FrRuF6 in R-3m | r²SCAN | largest atomic spin magnetic moment: 1.841 μB
MoNaF6(001) in Fm-3m, 12.5-Å-thick slab | HSE | largest atomic spin magnetic moment: 0.856 μB
perovskite KNiF3 in Pm-3m | GGA-PBEsol | largest atomic spin magnetic moment: 1.500 μB [experiment: ordered moment = 2.2 μB (perovskite, for Ni)]
CrRbI3(100) in C2/m, 6.8-Å-thick slab | r²SCAN | largest atomic spin magnetic moment: 3.849 μB